Calculated properties

Sc2CF2 (R-3m), +2.25% biaxial strain in the (0001) plane by r2SCAN+D3(BJ) -> cell volume per atom 13.4 Å3/atom
PtCu (No. 59) by EAM (force field) -> cell volume per atom 12.9 Å3/atom